compound & system & theory & remark & result \\
\hline
reaction Al(CH2CHCH2)(N(CH3)2)2* → Al(N(CH3)2)2* + CH2CHCH2* on Al-terminated Ni2Al3(10-11) & - & harmonic transition-state theory on RPBE//rev-vdW-DF2 & the barrier may be too low, as DFT didn't follow the whole path; the barrier may be far too high, as the path may not begin at the reactant's lowest pose & log10(kf/s⁻¹) at 200 °C 9.4; log10(kf/s⁻¹) at 300 °C 10.2; log10(kf/s⁻¹) at 400 °C 10.8; common logarithm of the rate constant of the back reaction in s⁻¹ per site, at 300 °C and unit coverages 4.5; log10 γ at 300 °C, γ = reaction probability per gas-surface collision -0.1 \\
the reaction CH3CH(CH3)OH* → CH3CH(CH3)O* + H* on Mo(110) precovered with 2.9 (CH3)3CN per nm² & 1.75 nm² cell & harmonic transition-state theory on rev-vdW-DF2 & this method missed its lab check on clean surfaces' barriers; may be too fast, as any rise to the separated fragments isn't counted & log10(kf/s⁻¹) at 200 °C 11.7; log10(kf/s⁻¹) at 300 °C 11.8; log10(kf/s⁻¹) at 400 °C 11.8 \\
reaction Ru(EtCp)2* + H* → Ru(EtCp)* + EtCpH* on Ru(10-11) & EtCpH: 1-ethylcyclopentadiene & harmonic transition-state theory on r2SCAN+rVV10//rev-vdW-DF2 & the same calculation in rev-vdW-DF2 missed its lab check on barriers; the path may rise further; only an estimate, as no saddle converged & log10(kf/s⁻¹) at 200 °C, per site at unit coverages -3.8; log10(kf/s⁻¹) at 300 °C, per site at unit coverages -0.8; log10(kf/s⁻¹) at 400 °C, per site at unit coverages 1.2; common logarithm of the rate constant of the back reaction in s⁻¹ per site, at 300 °C and unit coverages -21.8 \\
surface reaction RuF5(ads) + AlCl3(ads) → AlCl3F(ads) + RuF4(ads) on Al/Ru-terminated RuAl(110) & - & harmonic transition-state theory on r2SCAN+rVV10//rev-vdW-DF2 & the same calculation in rev-vdW-DF2 missed its lab check on barriers; the path may rise further; only an estimate, as no saddle converged; the slab's lower magnetic state isn't used; further bonds break past the saddle & log10(kf/s⁻¹) at 200 °C, per site at unit coverages 13.0; log10(kf/s⁻¹) at 300 °C, per site at unit coverages 13.0; log10(kf/s⁻¹) at 400 °C, per site at unit coverages 12.9 \\
formation of SiH3SiHSiH3* and H* from Si3H8* on the Ni/Si-terminated NiSi(111) slab with PF3 preadsorbed at a surface density of 2.6 nm⁻² & 1.16 nm² cell & harmonic transition-state theory on rev-vdW-DF2 & this method missed its lab check on clean surfaces' barriers; an adsorbed state may be short-lived & log10(kf/s⁻¹) at 200 °C 10.8; log10(kf/s⁻¹) at 300 °C 11.2; log10(kf/s⁻¹) at 400 °C 11.4 \\
reaction Al(Me-amd)Cl* → AlCl* + Me-amd* on Al/Cu-terminated η2-CuAl(001) (axes b < c < a) & Me-amd: N,N'-dimethylacetamidinate & harmonic transition-state theory on optB88-vdW//rev-vdW-DF2 & the same calculation in rev-vdW-DF2 missed its lab check on barriers; the saddle has no imaginary mode on a rigid slab & log10(kf/s⁻¹) at 200 °C 2.9; log10(kf/s⁻¹) at 300 °C 4.9; log10(kf/s⁻¹) at 400 °C 6.2; common logarithm of the rate constant of the back reaction in s⁻¹ per site, at 300 °C and unit coverages 8.1 \\
bond-breaking step CH3OH* → CH2OH* + hydrogen adatom on iridium (111) with a preadsorbed PF3 density of 2.9 nm⁻² & 1.03 nm² cell & harmonic transition-state theory on r2SCAN+rVV10//rev-vdW-DF2 & the same calculation in rev-vdW-DF2 missed its lab check on clean surfaces' barriers & log10(kf/s⁻¹) at 200 °C 6.2; log10(kf/s⁻¹) at 300 °C 7.4; log10(kf/s⁻¹) at 400 °C 8.2; common logarithm of the rate constant of the back reaction in s⁻¹ per site, at 300 °C and unit coverages 4.9 \\
reaction TiCpCl3* → TiCpCl2* + Cl* on Al-terminated Al3Ti(110) precovered with 17.1 H per nm² & 1.4 nm² cell & harmonic transition-state theory on RPBE//rev-vdW-DF2 & the layer rearranges into a higher form than its reference, and a lower one may exist; the search may have missed a lower arrangement of the layer; may be too fast, as any rise to the separated fragments isn't counted; the reactant is unbound in this method, so this means little & log10(kf/s⁻¹) at 200 °C 11.7; log10(kf/s⁻¹) at 300 °C 11.9; log10(kf/s⁻¹) at 400 °C 12.0 \\
the reaction RhCl(CO)2* + Al* → Rh(CO)2* + AlCl* on Rh(211) precovered with 5.6 Al per nm² & 1.07 nm² cell & harmonic transition-state theory on optB88-vdW//rev-vdW-DF2 & the same calculation in rev-vdW-DF2 missed its lab check on clean surfaces' barriers; a ligand is bound by another atom than usual; an adsorbed state may be short-lived; it may split as it lands; may be too fast, as any rise to the separated fragments isn't counted & log10(kf/s⁻¹) at 200 °C, per site at unit coverages 11.2; log10(kf/s⁻¹) at 300 °C, per site at unit coverages 11.5; log10(kf/s⁻¹) at 400 °C, per site at unit coverages 11.7 \\
CHCHCH(a) → CHCHC(a) + H(a) on the Al-terminated (100) face of NiAl & - & harmonic transition-state theory on r2SCAN+rVV10//rev-vdW-DF2 & the same calculation in rev-vdW-DF2 missed its lab check on barriers & log10(kf/s⁻¹) at 200 °C -8.5; log10(kf/s⁻¹) at 300 °C -4.7; log10(kf/s⁻¹) at 400 °C -2.0; common logarithm of the rate constant of the back reaction in s⁻¹ per site, at 300 °C and unit coverages 3.3 \\
reaction AlH(CH3)2Cl* + Cu* → AlH(CH3)Cl* + Cu(CH3)* on Al/Cu-terminated θ-CuAl2(101) & - & harmonic transition-state theory on r2SCAN+rVV10//rev-vdW-DF2 & the same calculation in rev-vdW-DF2 missed its lab check on barriers; a bond is so stretched that an adsorbate may be little more than its pieces; the saddle is only one stage's, and another may be higher; the barrier may be far too high, as the path may not begin at the reactant's lowest pose; DFT didn't follow the whole path & log10(kf/s⁻¹) at 200 °C, per site at unit coverages 0.1; log10(kf/s⁻¹) at 300 °C, per site at unit coverages 2.2; log10(kf/s⁻¹) at 400 °C, per site at unit coverages 3.7 \\
Co(CO)4 + O → Co(CO)3 + CO2 reaction with all species adsorbed on Co(0001) & - & harmonic transition-state theory on r2SCAN+rVV10//rev-vdW-DF2 & the same calculation in rev-vdW-DF2 missed its lab check on barriers; a ligand is bound by another atom than usual; its magnetic state may differ from rev-vdW-DF2's; a lower path, on which other bonds change too, may exist; only an estimate, as no saddle converged & log10(kf/s⁻¹) at 200 °C, per site at unit coverages -7.2; log10(kf/s⁻¹) at 300 °C, per site at unit coverages -3.6; log10(kf/s⁻¹) at 400 °C, per site at unit coverages -1.1; common logarithm of the rate constant of the back reaction in s⁻¹ per site, at 300 °C and unit coverages 1.8 \\
the reaction Al(CH3)2ClF* + ZrF3* → Zr(CH3)F3* + Al(CH3)ClF* on Al-terminated D023-ZrAl3(110) & - & harmonic transition-state theory on rev-vdW-DF2 & this method missed its lab check on barriers; the saddle is only one stage's, and another may be higher; the barrier may be too low, as DFT didn't follow the whole path; DFT didn't follow the whole path & log10(kf/s⁻¹) at 200 °C, per site at unit coverages 2.4; log10(kf/s⁻¹) at 300 °C, per site at unit coverages 4.0; log10(kf/s⁻¹) at 400 °C, per site at unit coverages 5.2; common logarithm of the rate constant of the back reaction in s⁻¹ per site, at 300 °C and unit coverages -1.7 \\
Br loss from SiBr3CH3* to give SiBr2CH3* and Br* on the Si-terminated (10-11) facet of hexagonal-phase MoSi2 & - & harmonic transition-state theory on RPBE//rev-vdW-DF2 & the surface itself rearranges; the reactant is unbound in this method, so this means little & log10(kf/s⁻¹) at 200 °C 0.9; log10(kf/s⁻¹) at 300 °C 2.9; log10(kf/s⁻¹) at 400 °C 4.3 \\
adsorbed Si2H6 reacting with adsorbed Cl to give adsorbed SiH3SiH2 plus adsorbed HCl on the Si-terminated (111) surface of NiSi2 precovered with 8.7 Cl per nm² & 1.15 nm² cell & harmonic transition-state theory on optB88-vdW//rev-vdW-DF2 & the same calculation in rev-vdW-DF2 missed its lab check on clean surfaces' barriers; the surface itself rearranges; the layer rearranges into a higher form than its reference, and a lower one may exist; the barrier may be too high, as the path starts above the reactants' lowest state; a lower path, on which other bonds change too, may exist & log10(kf/s⁻¹) at 200 °C, per site at unit coverages -17.5; log10(kf/s⁻¹) at 300 °C, per site at unit coverages -12.6; log10(kf/s⁻¹) at 400 °C, per site at unit coverages -9.1; common logarithm of the rate constant of the back reaction in s⁻¹ per site, at 300 °C and unit coverages -6.7 \\
the reaction Ti(N(CH3)2)2Cl2* → Ti(CH3NCH2)(N(CH3)2)Cl2* + H* on Si-terminated C54-TiSi2(111) precovered with 17.6 Ti per nm² & 1.36 nm² cell & harmonic transition-state theory on RPBE//rev-vdW-DF2 & the program warned about an electronic state; an adsorbed state may be short-lived; it may split as it lands; may be too fast, as any rise to the separated fragments isn't counted & log10(kf/s⁻¹) at 200 °C 6.5; log10(kf/s⁻¹) at 300 °C 7.7; log10(kf/s⁻¹) at 400 °C 8.5 \\
elementary step Al(CH3)2Cl* → Al(CH3)2* + Cl* over Al/Co-terminated CoAl(110) with 14.3 Al adatoms per nm² & 0.91 nm² cell & harmonic transition-state theory on optB88-vdW//rev-vdW-DF2 & the same calculation in rev-vdW-DF2 missed its lab check on clean surfaces' barriers; it may split as it lands; further bonds break past the saddle & log10(kf/s⁻¹) at 200 °C 10.4; log10(kf/s⁻¹) at 300 °C 10.8; log10(kf/s⁻¹) at 400 °C 11.2 \\
the reaction HMe-amd* → Me-amd* + H* on Co/Si-terminated CoSi2(110) & HMe-amd: N,N'-dimethylacetamidine, Me-amd: N,N'-dimethylacetamidinate & harmonic transition-state theory on rev-vdW-DF2 & this method missed its lab check on barriers & log10(kf/s⁻¹) at 200 °C 7.3; log10(kf/s⁻¹) at 300 °C 8.5; log10(kf/s⁻¹) at 400 °C 9.3; common logarithm of the rate constant of the back reaction in s⁻¹ per site, at 300 °C and unit coverages 4.6; log10 γ at 300 °C, γ = reaction probability per gas-surface collision 0.0 \\
the reaction chd* → cyclo[CH2CHCHCHCHCH]* + H* on Pt(111) & chd: 1,3-cyclohexadiene & harmonic transition-state theory on RPBE//rev-vdW-DF2 & - & log10(kf/s⁻¹) at 200 °C 5.5; log10(kf/s⁻¹) at 300 °C 6.8; log10(kf/s⁻¹) at 400 °C 7.7; common logarithm of the rate constant of the back reaction in s⁻¹ per site, at 300 °C and unit coverages 4.6; log10 γ at 300 °C, γ = reaction probability per gas-surface collision -5.8 \\
SiHCl3* → SiCl3* + H* on Cl-precovered, Si-terminated Mo3Si(110) (8.9 Cl/nm²) & 1.35 nm² cell & harmonic transition-state theory on rev-vdW-DF2 & this method missed its lab check on clean surfaces' barriers; the layer rearranges into a higher form than its reference, and a lower one may exist; DFT didn't follow the whole path; may be too fast, as any rise to the separated fragments isn't counted & log10(kf/s⁻¹) at 200 °C -15.6; log10(kf/s⁻¹) at 300 °C -10.9; log10(kf/s⁻¹) at 400 °C -7.6; log10 of the reactive sticking probability at 300 °C, assuming no blocking by the layer -24.6 \\
the reaction Al(EtCp)Cl* → Al(EtCp)* + Cl* on Al/Ir-terminated IrAl(110) & - & harmonic transition-state theory on optB88-vdW//rev-vdW-DF2 & the same calculation in rev-vdW-DF2 missed its lab check on barriers; an adsorbate's ring lies on the surface, and has nearly left its metal & log10(kf/s⁻¹) at 200 °C -0.5; log10(kf/s⁻¹) at 300 °C 1.7; log10(kf/s⁻¹) at 400 °C 3.2 \\
reaction Si(CH3)3(OCH(CH2N(CH3)2)(CH3))* → dmap* + Si(CH3)3* on Cu(111) & dmap: 1-dimethylamino-2-propoxide & harmonic transition-state theory on RPBE//rev-vdW-DF2 & the reactant is unbound in this method, so this means little & log10(kf/s⁻¹) at 200 °C -14.8; log10(kf/s⁻¹) at 300 °C -10.3; log10(kf/s⁻¹) at 400 °C -7.1 \\
SiClF2* dissociation to SiClF* + F* over Si-terminated HfSi(210) (lattice constants b < c < a) & - & harmonic transition-state theory on optB88-vdW//rev-vdW-DF2 & the same calculation in rev-vdW-DF2 missed its lab check on barriers & log10(kf/s⁻¹) at 200 °C 9.9; log10(kf/s⁻¹) at 300 °C 10.4; log10(kf/s⁻¹) at 400 °C 10.8; common logarithm of the rate constant of the back reaction in s⁻¹ per site, at 300 °C and unit coverages 10.0 \\
elementary step AlI3* → AlI2* + I* over Al/Rh-terminated RhAl(110) with 15.8 Al adatoms per nm² & 1.01 nm² cell & harmonic transition-state theory on r2SCAN+rVV10//rev-vdW-DF2 & the same calculation in rev-vdW-DF2 missed its lab check on clean surfaces' barriers; the surface itself rearranges; may be too fast, as any rise to the separated fragments isn't counted & log10(kf/s⁻¹) at 200 °C 12.0; log10(kf/s⁻¹) at 300 °C 12.1; log10(kf/s⁻¹) at 400 °C 12.1; log10 γ at 300 °C, γ = reaction probability per gas-surface collision 0.0 \\
dissociation of adsorbed Si2Cl6 into 2 adsorbed SiCl3 on the Si-terminated NbSi2(10-12) surface precovered with 3.9 Si per nm² & 1.53 nm² cell & harmonic transition-state theory on RPBE//rev-vdW-DF2 & the search may have missed a lower arrangement of the layer; DFT didn't follow the whole path; the reactant is unbound in this method, so this means little & log10(kf/s⁻¹) at 200 °C 5.8; log10(kf/s⁻¹) at 300 °C 6.9; log10(kf/s⁻¹) at 400 °C 7.7 \\
process Hf(NH2)Cl(a) → Hf(HCl)(NH)(a) at the Hf/N-terminated HfN(100) surface & - & harmonic transition-state theory on rev-vdW-DF2 & this method missed its lab check on barriers & log10(kf/s⁻¹) at 200 °C -22.1; log10(kf/s⁻¹) at 300 °C -15.7; log10(kf/s⁻¹) at 400 °C -11.1; decadic logarithm of the backward rate coefficient in s⁻¹ at 300 °C 11.4 \\
reaction Co(iPr-amd)2* → Co(CH3CH(CH3)NC(CH3)NC(CH3)CH3)(iPr-amd)* + H* on Co/Si-terminated CoSi(100) precovered with 0.6 iPr-amd per nm² & 1.56 nm² cell, iPr-amd: N,N'-diisopropylacetamidinate & harmonic transition-state theory on r2SCAN+rVV10//rev-vdW-DF2 & the same calculation in rev-vdW-DF2 missed its lab check on clean surfaces' barriers; the energy of spin polarization is rev-vdW-DF2's; an adsorbed state may be short-lived; DFT didn't follow the whole path; the slab's lower magnetic state isn't used; may be too fast, as any rise to the separated fragments isn't counted; may be off by tenths of an eV, from the treatment of spin; may be bound too weakly, as this method favours another spin & log10(kf/s⁻¹) at 200 °C -2.4; log10(kf/s⁻¹) at 300 °C 0.2; log10(kf/s⁻¹) at 400 °C 2.1 \\
the reaction Ti(CH3CH(CH3)O)3* → TiO(CH3CH(CH3)O)2* + CH3CHCH3* on N/Ti-terminated TiN(100) & - & harmonic transition-state theory on rev-vdW-DF2 & this method missed its lab check on barriers & log10(kf/s⁻¹) at 200 °C 4.4; log10(kf/s⁻¹) at 300 °C 5.9; log10(kf/s⁻¹) at 400 °C 7.0; common logarithm of the rate constant of the back reaction in s⁻¹ per site, at 300 °C and unit coverages 0.5 \\
formation of Ta(CH3)2Cl2* and CH3* from Ta(CH3)3Cl2* on the Al-terminated (110) face of Al3Ta precoated with aluminum at 17.2 at./nm² & 1.4 nm² cell & harmonic transition-state theory on optB88-vdW//rev-vdW-DF2 & the same calculation in rev-vdW-DF2 missed its lab check on clean surfaces' barriers; may be too fast, as any rise to the separated fragments isn't counted; DFT didn't follow the whole path & log10(kf/s⁻¹) at 200 °C 5.1; log10(kf/s⁻¹) at 300 °C 6.3; log10(kf/s⁻¹) at 400 °C 7.2; log10 γ at 300 °C, γ = reaction probability per gas-surface collision -5.9 \\
reaction Si2Cl6* → 2 SiCl3* on Si-terminated PtSi(011) (axes b < a < c) precovered with 17.7 Pt per nm² & 1.58 nm² cell & harmonic transition-state theory on rev-vdW-DF2 & this method missed its lab check on clean surfaces' barriers; a lower path, on which other bonds change too, may exist; only an estimate, as no saddle converged; may be too fast, as any rise to the separated fragments isn't counted & log10(kf/s⁻¹) at 200 °C 7.4; log10(kf/s⁻¹) at 300 °C 8.4; log10(kf/s⁻¹) at 400 °C 9.1; log10 γ at 300 °C, γ = reaction probability per gas-surface collision -2.3 \\
SiHCl3* → SiCl3* + H* on Si-terminated TaSi2(10-12) with 7.9 Si/nm² preadsorbed & 1.53 nm² cell & harmonic transition-state theory on rev-vdW-DF2 & this method missed its lab check on clean surfaces' barriers & log10(kf/s⁻¹) at 200 °C 5.6; log10(kf/s⁻¹) at 300 °C 6.7; log10(kf/s⁻¹) at 400 °C 7.4; common logarithm of the rate constant of the back reaction in s⁻¹ per site, at 300 °C and unit coverages 5.8; log10 γ at 300 °C, γ = reaction probability per gas-surface collision -5.3 \\